Relaxed structures from a DFT study of interstitial Ag at the Cd core of the 30° Shockley partial in CdTe (F-43m)

They can include metastable forms and reference structures, such as a clean host or a free molecule. Learned potentials proposed many of the starting structures, and made any amorphous part.

Carriers that the clean core traps (288 Cd and 288 Te atoms, charge -2), relaxed in r2SCAN:
576
Lattice="24.8616 -22.7179 1.0841 23.4425 22.7179 -1.3517 0 0 18.5481" pbc="T T T"
Cd 33.178 11.874 -0.667
Te 30.519 10.888 -0.551
Cd 17.087 11.752 -0.552
Te 17.126 14.612 -0.551
Te 19.814 7.052 -0.489
Te 27.888 7.086 -0.455
Cd 30.543 8.061 -0.529
Te 22.48 10.842 -0.488
Cd 25.155 11.8 -0.489
Te 25.175 14.639 -0.464
Cd 19.814 15.552 -0.474
Cd 27.85 15.614 -0.506
Cd 27.96 4.254 -0.358
Cd 22.489 7.997 -0.448
Te 19.883 18.403 -0.392
Te 27.898 18.447 -0.421
Cd 22.575 19.371 -0.373
Te 30.878 -0.51 -0.129
Cd 17.449 0.373 -0.054
Cd 25.52 0.466 -0.137
Cd 33.494 0.511 -0.123
Te 20.354 -4.251 0.127
Cd 31.102 -3.352 0.108
Cd 23.014 -3.312 0.06
Te 36.621 -4.217 0.209
Te 17.764 -8.035 0.345
Cd 36.602 -7.099 0.326
Cd 15.044 -3.247 0.344
Cd 12.416 -7.074 0.614
Cd 39.332 -3.391 0.606
Te 9.738 -8.03 0.731
Te 12.399 -4.278 0.69
Cd 7.135 -3.279 0.848
Te 39.592 -0.51 0.902
Te 47.588 -0.5 0.852
Cd 44.939 0.466 0.912
Te 7.234 -0.447 0.962
Cd 4.598 0.502 1.084
Te 4.871 3.334 1.325
Cd 7.594 4.255 1.336
Cd 39.951 4.378 1.32
Te 7.654 7.106 1.44
Te 39.927 7.183 1.407
Cd 37.234 0.756 1.569
Te 13.119 3.176 1.616
Te 37.251 3.515 1.635
Cd 10.373 7.978 1.553
Cd 34.537 8.133 1.626
Te 34.531 10.945 1.643
Cd 13.072 11.782 1.643
Te 15.764 7.029 1.736
Cd 15.778 4.165 1.784
Te 31.9 7.118 1.786
Cd 18.442 7.971 1.822
Te 18.446 10.826 1.774
Te 26.506 10.864 1.828
Cd 21.125 11.772 1.828
Cd 29.174 11.834 1.772
Te 21.158 14.62 1.845
Te 29.182 14.664 1.805
Te 21.267 3.298 1.936
Cd 31.94 4.294 1.87
Te 23.86 7.076 1.877
Cd 26.528 8.028 1.861
Cd 23.839 15.58 1.857
Te 23.898 18.422 1.94
Cd 26.581 19.402 1.905
Cd 13.595 0.308 1.987
Te 29.312 3.292 1.967
Cd 23.932 4.237 1.97
Te 26.874 -0.492 2.191
Te 34.872 -0.507 2.207
Cd 21.511 0.471 2.175
Cd 29.525 0.464 2.175
Te 18.873 -0.487 2.259
Cd 24.397 -18.446 2.44
Te 24.378 -4.257 2.382
Te 32.492 -4.27 2.441
Cd 27.049 -3.326 2.373
Te 21.714 -19.422 2.512
Te 24.47 -15.608 2.527
Cd 27.158 -14.658 2.5
Te 27.174 -11.816 2.523
Cd 29.863 -10.887 2.54
Te 21.78 -8.028 2.542
Te 29.848 -8.038 2.494
Cd 24.453 -7.091 2.484
Cd 35.187 -3.376 2.493
Cd 19.007 -3.31 2.453
Cd 19.172 -14.617 2.622
Te 35.246 -11.873 2.622
Cd 21.821 -10.855 2.568
Cd 32.54 -7.131 2.55
Te 16.369 -4.286 2.629
Te 19.144 -11.798 2.666
Te 37.948 -8.064 2.658
Cd 16.419 -7.095 2.672
Cd 13.771 -10.849 2.848
Cd 40.645 -7.163 2.849
Te 13.752 -8.039 2.915
Te 40.702 -4.297 2.923
Cd 43.413 -3.372 3.013
Cd 11.123 -3.276 3.035
Cd 8.411 -7.074 3.058
Te 8.44 -4.255 3.147
Te 43.594 -0.52 3.221
Cd 40.978 0.509 3.225
Te 11.188 -0.473 3.328
Cd 8.578 0.537 3.261
Te 3.267 -0.474 3.395
Cd 0.617 0.48 3.446
Te 41.183 3.317 3.623
Te 8.949 3.344 3.662
Cd 38.587 8.12 3.739
Cd 11.719 4.176 3.864
Te 11.702 7.041 3.896
Te 35.9 7.217 3.936
Cd 35.857 4.418 3.966
Te 14.41 10.821 3.976
Cd 33.179 11.876 3.971
Te 17.213 3.278 4.146
Cd 14.4 7.949 4.051
Cd 30.543 8.062 4.107
Te 22.481 10.847 4.15
Te 30.52 10.889 4.085
Cd 17.093 11.758 4.089
Cd 25.157 11.803 4.148
Te 17.128 14.617 4.088
Cd 27.851 15.615 4.13
Te 33.287 3.319 4.196
Cd 19.882 4.219 4.245
Te 19.819 7.065 4.154
Te 27.888 7.087 4.181
Cd 22.494 8.004 4.192
Te 25.176 14.642 4.173
Cd 19.817 15.553 4.165
Te 19.883 18.404 4.246
Te 27.899 18.448 4.213
Te 25.305 3.296 4.299
Cd 27.959 4.254 4.278
Cd 22.575 19.371 4.266
Te 14.904 -0.505 4.497
Te 22.872 -0.482 4.502
Te 30.876 -0.509 4.509
Cd 25.523 0.468 4.498
Cd 33.492 0.51 4.514
Cd 17.526 0.469 4.581
Cd 28.407 -18.443 4.732
Te 28.417 -4.265 4.702
Cd 31.1 -3.35 4.744
Cd 23.023 -3.312 4.697
Te 25.711 -19.403 4.753
Cd 20.424 -18.436 4.838
Te 28.489 -15.599 4.816
Cd 31.19 -14.673 4.847
Cd 25.831 -10.873 4.841
Te 25.804 -8.034 4.806
Cd 28.485 -7.108 4.806
Te 20.367 -4.261 4.77
Te 36.621 -4.219 4.845
Te 20.469 -15.606 4.932
Cd 23.149 -14.649 4.85
Te 23.151 -11.815 4.883
Te 31.213 -11.822 4.861
Cd 33.916 -10.921 4.941
Te 33.915 -8.054 4.877
Cd 20.432 -7.085 4.865
Cd 15.027 -3.281 4.946
Cd 17.801 -10.858 4.994
Te 17.769 -8.042 4.985
Cd 36.601 -7.101 4.961
Te 15.12 -11.785 5.154
Cd 39.331 -3.391 5.242
Cd 12.418 -7.084 5.25
Te 12.394 -4.279 5.349
Te 9.737 -8.027 5.369
Cd 7.138 -3.284 5.477
Te 39.592 -0.511 5.537
Te 47.586 -0.501 5.491
Cd 44.938 0.466 5.55
Te 7.249 -0.45 5.586
Cd 4.611 0.503 5.719
Cd 12.495 0.303 5.827
Te 4.882 3.335 5.961
Cd 7.609 4.249 5.994
Cd 39.952 4.378 5.957
Te 39.927 7.182 6.044
Te 7.66 7.102 6.086
Cd 37.234 0.756 6.201
Te 13.035 3.166 6.183
Cd 10.383 7.958 6.237
Te 37.252 3.515 6.273
Cd 34.536 8.134 6.263
Te 34.531 10.945 6.28
Cd 13.067 11.787 6.281
Cd 15.746 4.071 6.442
Te 15.74 6.965 6.377
Te 31.899 7.118 6.423
Te 18.437 10.806 6.411
Cd 29.173 11.832 6.409
Te 29.179 14.661 6.442
Cd 31.939 4.294 6.506
Te 23.864 7.077 6.514
Cd 18.41 7.945 6.462
Cd 26.532 8.028 6.499
Te 26.506 10.863 6.465
Cd 21.116 11.762 6.466
Te 21.155 14.612 6.483
Cd 23.835 15.577 6.495
Cd 26.583 19.4 6.542
Te 21.275 3.297 6.579
Te 29.31 3.292 6.604
Cd 23.938 4.238 6.608
Te 23.9 18.42 6.577
Te 26.872 -0.491 6.829
Te 34.873 -0.507 6.844
Cd 21.521 0.468 6.809
Cd 29.523 0.465 6.813
Te 18.883 -0.481 6.891
Te 24.379 -4.256 7.023
Cd 27.05 -3.326 7.012
Te 21.712 -19.422 7.148
Cd 24.395 -18.445 7.076
Cd 27.156 -14.657 7.135
Te 29.848 -8.037 7.129
Cd 24.453 -7.09 7.122
Te 32.492 -4.269 7.076
Cd 35.188 -3.377 7.129
Cd 18.991 -3.307 7.072
Te 24.469 -15.608 7.163
Te 27.173 -11.815 7.159
Cd 21.821 -10.855 7.207
Cd 29.862 -10.885 7.174
Te 21.78 -8.028 7.184
Cd 32.539 -7.128 7.182
Cd 19.173 -14.617 7.26
Te 35.248 -11.886 7.271
Te 19.145 -11.799 7.306
Te 37.947 -8.061 7.296
Cd 16.42 -7.08 7.301
Te 16.356 -4.275 7.259
Cd 13.771 -10.846 7.484
Cd 40.645 -7.161 7.487
Te 13.755 -8.036 7.553
Te 40.702 -4.296 7.56
Cd 8.406 -7.075 7.698
Cd 43.412 -3.371 7.65
Cd 11.084 -3.217 7.665
Te 8.425 -4.26 7.786
Te 43.592 -0.52 7.858
Cd 8.644 0.43 7.9
Cd 40.977 0.51 7.863
Te 3.272 -0.475 8.026
Cd 0.622 0.48 8.081
Te 11.233 -0.486 8.156
Te 8.931 3.282 8.31
Te 41.183 3.317 8.26
Cd 38.587 8.121 8.375
Cd 11.703 4.033 8.523
Te 11.71 6.946 8.549
Cd 35.857 4.419 8.603
Te 35.9 7.218 8.572
Te 14.404 10.809 8.608
Cd 33.178 11.874 8.607
Cd 14.381 7.937 8.674
Cd 30.543 8.061 8.745
Te 30.519 10.888 8.723
Cd 17.087 11.752 8.722
Te 17.126 14.612 8.723
Te 17.201 3.226 8.791
Te 33.286 3.319 8.832
Te 19.814 7.052 8.785
Te 27.888 7.086 8.819
Cd 22.489 7.997 8.826
Te 22.48 10.842 8.786
Cd 25.155 11.8 8.785
Te 25.175 14.639 8.81
Cd 19.814 15.552 8.8
Cd 27.85 15.614 8.768
Te 25.306 3.296 8.938
Cd 19.854 4.202 8.873
Cd 27.96 4.254 8.916
Te 19.883 18.403 8.882
Te 27.898 18.447 8.853
Cd 22.575 19.371 8.901
Te 14.865 -0.557 8.963
Te 22.868 -0.481 9.145
Te 30.877 -0.511 9.145
Cd 25.52 0.466 9.137
Cd 17.449 0.373 9.22
Cd 33.493 0.511 9.151
Te 28.419 -4.266 9.339
Cd 23.014 -3.312 9.334
Te 25.711 -19.404 9.388
Cd 28.407 -18.444 9.364
Te 25.805 -8.035 9.443
Cd 28.487 -7.109 9.443
Te 20.354 -4.251 9.401
Cd 31.102 -3.352 9.382
Cd 20.425 -18.437 9.476
Te 28.485 -15.6 9.451
Cd 23.151 -14.651 9.488
Cd 31.183 -14.667 9.48
Te 23.153 -11.816 9.521
Te 31.21 -11.816 9.496
Cd 25.833 -10.873 9.479
Te 33.913 -8.042 9.512
Cd 20.427 -7.075 9.503
Te 36.621 -4.217 9.482
Te 20.47 -15.607 9.57
Cd 17.8 -10.852 9.63
Cd 33.91 -10.905 9.572
Te 17.764 -8.035 9.619
Cd 36.602 -7.099 9.6
Cd 15.044 -3.247 9.619
Te 15.12 -11.784 9.791
Cd 12.416 -7.074 9.888
Cd 39.331 -3.39 9.88
Te 9.738 -8.03 10.005
Te 12.399 -4.278 9.964
Cd 7.135 -3.279 10.122
Te 47.589 -0.5 10.126
Te 39.592 -0.51 10.175
Te 7.233 -0.447 10.236
Cd 44.94 0.465 10.186
Cd 4.598 0.502 10.358
Te 4.871 3.334 10.599
Cd 7.594 4.255 10.61
Cd 39.951 4.378 10.594
Te 7.654 7.106 10.714
Te 39.927 7.182 10.681
Cd 37.234 0.757 10.842
Cd 10.373 7.978 10.827
Te 13.119 3.176 10.89
Te 37.251 3.516 10.91
Cd 34.536 8.133 10.9
Te 34.53 10.944 10.917
Cd 13.071 11.782 10.917
Te 15.764 7.029 11.01
Te 18.446 10.826 11.048
Cd 29.173 11.834 11.046
Cd 15.778 4.165 11.058
Cd 31.94 4.294 11.144
Te 31.9 7.117 11.061
Cd 18.442 7.971 11.096
Cd 26.528 8.028 11.135
Te 26.505 10.864 11.102
Cd 21.125 11.772 11.102
Te 21.158 14.62 11.119
Te 29.182 14.664 11.079
Cd 23.839 15.58 11.132
Te 21.267 3.298 11.21
Te 29.312 3.292 11.241
Cd 23.932 4.237 11.244
Te 23.86 7.076 11.151
Te 23.898 18.422 11.214
Cd 26.581 19.402 11.179
Cd 13.595 0.308 11.261
Cd 21.51 0.471 11.449
Cd 29.525 0.464 11.449
Te 18.873 -0.487 11.533
Te 26.874 -0.492 11.465
Te 34.872 -0.506 11.482
Cd 27.049 -3.326 11.647
Cd 24.397 -18.445 11.714
Te 24.378 -4.257 11.656
Te 32.493 -4.27 11.715
Cd 19.007 -3.31 11.727
Te 21.714 -19.422 11.786
Te 24.47 -15.608 11.801
Cd 27.158 -14.658 11.774
Te 27.175 -11.816 11.797
Cd 21.821 -10.856 11.842
Cd 29.864 -10.887 11.814
Te 21.78 -8.028 11.816
Te 29.849 -8.038 11.768
Cd 24.453 -7.091 11.758
Cd 32.54 -7.13 11.824
Cd 35.187 -3.376 11.767
Cd 19.172 -14.617 11.895
Te 35.246 -11.873 11.896
Te 19.144 -11.798 11.94
Te 37.948 -8.064 11.932
Cd 16.419 -7.095 11.946
Te 16.369 -4.286 11.903
Cd 13.77 -10.849 12.122
Cd 40.645 -7.163 12.123
Te 13.752 -8.039 12.189
Te 40.703 -4.297 12.196
Cd 8.411 -7.074 12.331
Cd 43.413 -3.372 12.287
Cd 11.123 -3.276 12.309
Te 8.44 -4.255 12.421
Te 43.594 -0.52 12.494
Cd 8.578 0.537 12.535
Cd 40.977 0.508 12.5
Te 11.188 -0.473 12.602
Te 3.267 -0.474 12.67
Cd 0.617 0.48 12.721
Te 8.949 3.344 12.936
Te 41.183 3.316 12.897
Cd 38.587 8.12 13.012
Cd 11.719 4.176 13.138
Cd 35.857 4.419 13.241
Te 11.702 7.041 13.17
Te 35.9 7.217 13.21
Te 14.41 10.821 13.25
Cd 33.179 11.876 13.244
Cd 14.4 7.949 13.325
Te 17.213 3.278 13.421
Te 19.819 7.065 13.428
Cd 30.543 8.062 13.381
Te 22.481 10.847 13.424
Te 30.52 10.889 13.359
Cd 17.093 11.758 13.363
Cd 25.157 11.803 13.422
Te 17.128 14.617 13.362
Te 25.176 14.642 13.447
Cd 19.817 15.553 13.439
Cd 27.851 15.615 13.404
Te 33.287 3.319 13.47
Cd 19.882 4.219 13.519
Te 27.888 7.087 13.455
Cd 22.494 8.004 13.466
Te 19.883 18.404 13.521
Te 27.899 18.448 13.487
Cd 22.575 19.371 13.54
Te 25.305 3.296 13.573
Cd 27.959 4.254 13.552
Te 14.904 -0.505 13.771
Te 22.872 -0.482 13.776
Te 30.876 -0.509 13.782
Cd 25.523 0.468 13.772
Cd 33.492 0.51 13.789
Cd 17.526 0.469 13.855
Te 25.71 -19.403 14.027
Cd 28.407 -18.443 14.006
Te 20.367 -4.261 14.044
Te 28.417 -4.265 13.976
Cd 31.1 -3.35 14.018
Cd 23.023 -3.312 13.971
Cd 20.424 -18.436 14.112
Te 28.489 -15.599 14.09
Cd 31.19 -14.673 14.122
Cd 23.149 -14.649 14.124
Te 31.213 -11.822 14.135
Cd 25.831 -10.873 14.115
Te 25.804 -8.034 14.08
Cd 20.432 -7.085 14.139
Cd 28.484 -7.108 14.08
Te 36.621 -4.219 14.118
Te 20.469 -15.606 14.206
Te 23.151 -11.815 14.157
Cd 33.916 -10.921 14.215
Te 33.915 -8.054 14.151
Cd 36.601 -7.102 14.235
Cd 15.027 -3.281 14.22
Cd 17.801 -10.859 14.268
Te 17.769 -8.042 14.259
Te 15.12 -11.785 14.428
Cd 12.418 -7.084 14.524
Cd 39.332 -3.392 14.516
Te 9.737 -8.026 14.643
Te 12.395 -4.279 14.623
Cd 7.138 -3.284 14.751
Te 39.592 -0.511 14.812
Te 47.586 -0.501 14.765
Cd 44.937 0.466 14.823
Te 7.249 -0.45 14.86
Cd 4.611 0.503 14.993
Cd 12.496 0.303 15.101
Te 4.882 3.335 15.235
Cd 39.953 4.378 15.231
Cd 7.609 4.249 15.268
Te 39.927 7.182 15.318
Te 7.66 7.102 15.36
Cd 37.234 0.757 15.474
Te 13.035 3.166 15.457
Te 37.252 3.516 15.547
Cd 10.383 7.958 15.511
Cd 34.536 8.134 15.537
Te 34.531 10.946 15.554
Cd 13.067 11.787 15.555
Cd 15.746 4.071 15.716
Te 15.74 6.965 15.651
Te 31.899 7.118 15.697
Cd 18.41 7.945 15.736
Te 18.437 10.806 15.685
Te 26.506 10.863 15.739
Cd 21.116 11.762 15.741
Cd 29.173 11.832 15.683
Te 29.179 14.661 15.716
Cd 31.938 4.295 15.78
Te 23.864 7.077 15.788
Cd 26.532 8.028 15.773
Te 21.155 14.612 15.757
Cd 23.835 15.577 15.769
Cd 26.583 19.4 15.816
Te 21.275 3.297 15.853
Te 29.31 3.292 15.878
Cd 23.938 4.238 15.883
Te 23.899 18.42 15.851
Te 26.872 -0.491 16.103
Te 34.874 -0.507 16.118
Cd 21.521 0.468 16.083
Cd 29.523 0.465 16.087
Te 18.883 -0.481 16.165
Te 24.379 -4.256 16.297
Te 32.493 -4.268 16.35
Cd 18.991 -3.307 16.346
Cd 27.05 -3.326 16.286
Te 21.712 -19.421 16.423
Cd 24.395 -18.445 16.351
Te 24.469 -15.608 16.437
Cd 27.156 -14.657 16.409
Te 27.174 -11.815 16.433
Cd 29.862 -10.885 16.448
Te 29.848 -8.037 16.404
Cd 24.453 -7.09 16.396
Cd 35.188 -3.377 16.403
Cd 19.173 -14.617 16.534
Te 35.248 -11.886 16.545
Cd 21.821 -10.855 16.481
Te 21.78 -8.028 16.458
Cd 32.539 -7.128 16.456
Te 16.356 -4.275 16.533
Te 19.145 -11.799 16.58
Te 37.947 -8.061 16.57
Cd 16.42 -7.08 16.575
Cd 13.771 -10.846 16.758
Te 13.755 -8.036 16.827
Cd 40.645 -7.161 16.761
Te 40.702 -4.296 16.834
Cd 43.411 -3.37 16.924
Cd 11.084 -3.217 16.939
Cd 8.406 -7.075 16.972
Te 8.425 -4.26 17.06
Te 43.591 -0.519 17.132
Cd 40.975 0.51 17.137
Cd 8.644 0.43 17.174
Te 3.272 -0.475 17.3
Te 11.233 -0.486 17.43
Cd 0.621 0.48 17.355
Te 41.183 3.317 17.534
Te 8.931 3.282 17.584
Cd 38.587 8.121 17.649
Cd 11.704 4.033 17.797
Te 11.71 6.946 17.823
Te 35.9 7.218 17.846
Cd 35.856 4.419 17.877
Cd 14.381 7.937 17.948
Te 14.404 10.809 17.882
Te 17.201 3.226 18.065
Te 33.286 3.32 18.106
Cd 19.853 4.202 18.147
Te 14.865 -0.557 18.237
Te 25.306 3.296 18.212
Te 22.868 -0.481 18.419
Cd 28.407 -18.444 18.638
Te 28.419 -4.266 18.614
Te 25.71 -19.404 18.663
Te 28.485 -15.6 18.725
Te 25.805 -8.035 18.717
Cd 28.487 -7.109 18.717
Cd 20.425 -18.437 18.75
Te 20.47 -15.607 18.844
Cd 23.151 -14.65 18.762
Cd 31.182 -14.667 18.754
Te 23.153 -11.816 18.795
Te 31.21 -11.816 18.771
Cd 25.833 -10.873 18.753
Cd 33.91 -10.905 18.846
Te 33.913 -8.042 18.786
Cd 20.427 -7.075 18.777
Cd 17.8 -10.852 18.904
Te 15.12 -11.784 19.065
